{"compound": "La3RuAl2O9", "space_group": "P4/mmm", "method": "MACE-MPA-0 (machine-learned potential)", "lowest optical-branch frequency at the BZ center (negative for an imaginary mode) [cm^-1]": 37.14}